Simulation summary

When LaNi3Ga4 (P4/mmm) is calculated with r²SCAN, the volume-normalised absorption cross-section of a small spherical particle in water over 400–700 nm is 20 μm²/μm³ and the volume-normalised absorption cross-section of a small spherical particle in water over 700–1350 nm is 5.0 μm²/μm³.